SiI3CH3 adsorbed on tetragonal MoSi2(110) with mixed Mo/Si termination was studied in optB88-vdW//rev-vdW-DF2 (remark: the same calculation in rev-vdW-DF2 missed its lab check on binding energies), where its harmonic free energy of adsorption at 10 Pa (200 °C) equals -1.54 eV, its harmonic free energy of adsorption at 10 Pa (300 °C) equals -1.26 eV and its harmonic free energy of adsorption at 10 Pa (400 °C) equals -0.98 eV.
F substituting for one Pt atom at a depth of 4.6 Å in Pt(111) was studied in rev-vdW-DF2, where its height of F above the clean surface's top atoms equals -4.71 Å, its displacement of F from the lattice site equals 0.13 Å, its distance from F to the nearest Pt equals 2.67 Å, its Bader charge of F equals -0.64 e and its largest displacement of a host atom equals 0.09 Å.
Within rev-vdW-DF2, an ordered monolayer of the amine C8H19N (R-NH2 → RNH2*, R = octyl) on bare monoclinic HfO2(-111) (remark: this kind of calculation missed its lab check) is found to have a packing density with the lowest energy per molecule (out of 2.29 and 4.58) of 2.29 molecules/nm².
Sn on C's site next to interstitial H in C (space group Fd-3m) (charge +1, atom: C with 1 H at 1.03 Å, 3 C at 1.55 Å and 1 Sn at 1.95 Å, 1.0 Å from the defect) was studied in r2SCAN ΔSCF (remark: such values missed their lab check), where its initial-state part of the C 1s shift (relative to the perfect crystal) equals 0.67 eV and its final-state (screening) part of the C 1s shift (relative to the perfect crystal) equals -0.10 eV.
Within RPBE ΔSCF on r2SCAN+rVV10 geometries, an O atom (in C3NiO3; bonded to C; O-C 1.14 Å) of the adsorbed product of the step Ni(CO)4 → Ni(CO)3* + CO* on pristine ruthenium (0001) substrate (coverage 0.99 per nm²) (remark: its lab check passed, but had no case like this; the product may have lower forms) is found to have a core-level O 1s binding energy (from the Fermi level, calibrated to one measured line) of 532.30 eV.
Within HSE06, the complex formed by the hydrogen interstitial and silicon-site gallium in quartz (SiO2) (space group P3_221) (charge +1, spin 1/2, about C1 symmetry, nucleus: O with 2 Si at 1.58 to 1.64 Å, 2.56 Å from the atom with the most spin) (remark: HSE06, which gave the structure, may spread the hole too far) is found to have an isotropic ¹⁷O hyperfine coupling a of -2.86 MHz, an axial ¹⁷O hyperfine coupling b (A∥ = a + 2b) of -11.0 MHz, a quadrupole coupling eQVzz/h of ¹⁷O of -5.00 MHz, a field-gradient asymmetry η of 0.39, a net spin on the atom (in its Voronoi cell) of 0.059 electrons and a net s spin on the atom (in its PAW sphere) of 0.001 electrons.
Within r2SCAN+rVV10, imidazole adsorbed on a-Al2O3 (7.2 OH/nm²) (1.11 nm² cell) (remark: not checked against measurements; one patch of a glass that a learned potential made; the slab has a lower form) is found to have a molecular adsorption energy (negative if bound) of -1.55 eV.
Within rev-vdW-DF2, solid Ti(C18H24N2)(NMe2)2 (C18H24N2 has SMILES CC1(C)CC(C)(C)CC(c2ccc[n-]2)(c2ccc[n-]2)C1) (molecular crystal, space group P21/c, 4 formula units per primitive cell) is found to have a density of 1.239 g/cm³ and a lattice constant along the unique axis of 8.548 Å.
A Ga atom (bonded to 4 O at 1.80 to 1.89 Å) (the higher in coupling of 2 such) in low-density a-InGaZnO4 model with ρ = 5.24 g·cm⁻³ (defect-free, quenched sample 2) was studied in HSE06 on r2SCAN geometries (remark: such values missed their lab check; a learned potential made the glass), where its quadrupole coupling C_Q of ⁷¹Ga equals 29.1 MHz.
Within r2SCAN-D4/SMD//B3LYP-D4 with 12 explicit outer waters, the aqueous equilibrium [Fe(H2O)6]³⁺ + C2H4N4 ⇌ [Fe(C2H5N4)(OH)(H2O)4]³⁺ + H2O (ligand, in any protonation state: 3-amino-1,2,4-triazole) (remark: the same calculation in ωB97M-V/SMD missed its lab check; the method's mean absolute error on like measurements is 1.9 log units) is found to have a log10 of the binding constant at 25 °C of 2.3.
GaN, layered hexagonal, buckling suppressed by constraint, Sc dopant on 25% of cation sites (clamped to the wurtzite phase's (0001) plane at -3% biaxial strain, one quasi-random Ga36Sc12N48 cell) was studied in HSE06 on r2SCAN+rVV10 geometries (remark: this method missed its lab check), where its calculated band gap (counting any defect levels) equals 3.08 eV.
Within RPBE//rev-vdW-DF2, the decomposition of surface-bound CH2CHCHCH2 to surface-bound CH2CHCCH2 and hydrogen adatom on Mo(110) (remark: not checked against measurements) is found to have a reaction energy (each species adsorbed separately) of -0.54 eV.
Vacancy-mediated aluminum self-diffusion in AlNi (space group Pm-3m) (self-diffusion) was studied in RPBE on r2SCAN geometries (remark: not checked against measurements; an upper bound; activation energies built on it missed their lab check), where its migration barrier (in all three dimensions) equals 1.69 eV.
Within B3LYP-D4/C-PCM, the first saddle point along the path for aqueous-phase Si–N cleavage by NH2O⁻ in a Si(NH2)3–NH2 cluster representing silicon nitride (3 further explicit waters, etchant at 1 mol/L, associative path; at this point: Si-O forms) is found to have a Si-N distance (bond to the leaving group) of 1.729 Å, a magnitude of the imaginary frequency of 68 cm-1, a Si-O distance (forming bond) of 2.551 Å and an angle between the forming bond and the bond to the leaving group of 79 degrees.
Within ωB97M-V//ωB97X-D3(BJ), the reaction SOF4(g) → SOF3(g) + F(g) (remark: not checked against measurements) is found to have a bond dissociation energy at 0 K of 3.68 eV.
An O atom (bonded to 4 Zn; 3.19 Å from the defect) at an O vacancy (charge 0; the missing O was bonded to 1 In, 1 Ga and 1 Zn; nearest metals Ga at 1.5 Å, Zn at 1.7 Å, In at 2.4 Å, Zn at 3.2 Å and In at 3.7 Å) in amorphous 5:1:6 indium-gallium-zinc oxide was studied in r²SCAN (remark: not checked against measurements; a learned potential made the glass; with the core hole its sign may differ), where its initial-state O 1s binding-energy shift (relative to its element's mean in the defect-free film) equals 0.21 eV and its initial-state O 1s binding-energy shift (relative to the same atom without the defect) equals -0.01 eV.
an unsupported (001) nanosheet comprising 6 cationic layers of orthorhombic Pca21-ZrO2 (polar axis c, with 1 × (O replaced by N on the positive face and H⁺ added on the negative face) per 27 Å² cell) was studied in HSE06 on r2SCAN+rVV10 geometries (remark: not checked against measurements; sensitive to the arrangement of H; the k-mesh can miss a band edge), where its ionisation energy (polarization's positive face) equals 8.10 eV, its ionisation energy (polarization's negative face) equals 6.60 eV, its electron affinity (polarization's positive face) equals 3.80 eV, its electron affinity (polarization's negative face) equals 2.31 eV and its calculated band gap (counting any surface states) equals 4.30 eV.
H on O's site in wurtzite ZnO (space group P63mc) (charge +1, no free-carrier scattering, 1e20 defects/cm³) was studied in r2SCAN + T-matrix and Boltzmann transport (remark: this method missed its lab check on dopants that give free carriers; the defect's scattering is probably a little low; the longest shear waves are probably too slow; rough, as an atom is too loosely held to be harmonic), where its mean phonon-defect scattering rate from the force-constant change alone (0.5 THz) equals 0.15 ns⁻¹ and its mean phonon-defect scattering rate from the force-constant change alone (1 THz) equals 120 ns⁻¹.
Within CCSD(T)//ωB97X-D3(BJ), the gas-phase dissociative electron attachment e⁻ + MgH(vinyl) → Mg(vinyl) + H⁻ (remark: not checked against measurements) is found to have a thermochemical threshold energy at 0 K of 2.27 eV.
Within r2SCAN-D4//ωB97X-D3(BJ), the dissociation of gaseous SbCl2(NCO) into SbCl2 and NCO (remark: not checked against measurements) is found to have a bond dissociation energy at 0 K of 3.25 eV.
Nickel-site titanium in NiSi2 (space group Fm-3m) was studied in r²SCAN (remark: not checked against measurements; the real crystal may never be dilute in its defects), where its formation energy relative to that of Ti's most stable site (extreme Ni-rich limit, where a native defect costs no energy) equals 1.70 eV, its formation energy relative to that of Ti's most stable site (extreme Si-rich limit, where a native defect costs no energy) equals 0.00 eV and its formation energy relative to that of Ti's most stable site (chemical potentials midway between their two extremes) equals 0.67 eV.
Within RPBE ΔSCF on r2SCAN+rVV10 geometries, a surface Ru atom (bonded to 6 Al and 4 Ru, and to Cl of the adsorbate; 0.2 Å above the adsorbate-free surface's top heavy atom; one of 4 alike) beside intact adsorbed TaCl5 on clean RuAl(110) (coverage 1.00 per nm²) (remark: its lab check passed, but had no case like this; at best metastable, as a reacted form is lower) is found to have a core-level Ru 3d5/2 binding-energy shift (relative to the substrate's own line) of 0.25 eV.
Within HSE06, the complex formed by a vacancy and substitutional tellurium in c-Si (charge -1, spin 1/2, about Cs symmetry, nucleus: Si with 4 Si at 2.36 to 2.41 Å, 2.41 Å from the atom with the most spin, mean of 2 alike) (remark: the isotropic part lacks core polarization) is found to have an isotropic ²⁹Si hyperfine coupling a of -41.9 MHz and an axial ²⁹Si hyperfine coupling b (A∥ = a + 2b) of -5.65 MHz.
Within a collision-limit estimate on PBE0-D3(BJ), the gas-phase reaction Ir(EtCp)(CO)2 → Ir(CO)2 + EtCp (remark: not checked against measurements; spin-orbit coupling is treated only roughly) is found to have a log10 of an upper bound on the high-pressure rate constant in s⁻¹ (200 °C) of -23.5, a log10 of an upper bound on the high-pressure rate constant in s⁻¹ (300 °C) of -16.0 and a log10 of an upper bound on the high-pressure rate constant in s⁻¹ (400 °C) of -10.7.